formula & system & method & remark & result \\
\hline
α-cristobalite SiO$_2$(101) with a single-silanol surface concentration of 4.9 × 10¹⁴ cm⁻² & reaction O-H* + AlH3(NMe3) → O-AlH2(NMe3)* + H2 (first ligand exchange), 1.63 nm² cell & transition-state theory on rev-vdW-DF2//r2SCAN+rVV10 & r2SCAN+rVV10 missed its lab check on barriers & base-10 logarithm of the forward reaction rate (s⁻¹ per vacant site) for the gaseous reactant at 1 Torr and 100 °C 3.3; base-10 logarithm of the forward reaction rate (s⁻¹ per vacant site) for the gaseous reactant at 1 Torr and 200 °C 2.6; base-10 logarithm of the forward reaction rate (s⁻¹ per vacant site) for the gaseous reactant at 1 Torr and 300 °C 2.2; base-10 logarithm of the forward reaction rate (s⁻¹ per vacant site) for the gaseous reactant at 1 Torr and 400 °C 2.0; common logarithm of the rate coefficient in s⁻¹ for reaction from the adsorbed state at T = 100 °C 6.2; common logarithm of the rate coefficient in s⁻¹ for reaction from the adsorbed state at T = 200 °C 7.4 \\
Ge(111), with one Br on each top Ge atom & etch step (*Ge)3GeBr + H2O(g) → (*Ge)3Ge(OH) + HBr(g) (H2O replacing Br), 1.25 nm² cell & transition-state theory on ωB97M-V//r2SCAN+rVV10 with a CCSD(T) cluster correction & r2SCAN+rVV10 missed its lab check on barriers & log10 of the rate per vacant site in s⁻¹ for barrier crossing from the gas phase, 1 Torr and 25 °C -20.9; log10 of the rate per vacant site in s⁻¹ for barrier crossing from the gas phase, 1 Torr and 250 °C -11.5; log10 of the rate per vacant site in s⁻¹ for barrier crossing from the gas phase, 1 Torr and 600 °C -6.4; log10 of the unimolecular rate constant in s⁻¹ at 25 °C, adsorbed state to transition state -13.9 \\